DFT results

r²SCAN run on Cu2Au7Al2 in C2/m finished: interband ε2 (3 eV) = 8.3, interband ε2 (5 eV) = 5.0